DFT results

formula, system, theory, remark, free energy change of the reaction at 25 °C with every gaseous species at 1 bar [eV], free energy change of the reaction at 400 °C with every gaseous species at 1 bar [eV], free energy change of the reaction at 900 °C with every gaseous species at 1 bar [eV]
Si₂₈B₆P₄O₇₅ model of BPSG with three B and two P for every 14 Si, "reaction Si-O + HCl → Si-Cl + H-O of one molecule with one Si-O bond, attack at the Si of one SiO4 unit, 1.61 Å bond taken as typical, leaving O shared by 2 Si with a bridging angle of 150°", r2SCAN+rVV10, this method missed its lab check on reaction energies; the glass is a bond-switching model, 1.47, 2.03, 2.75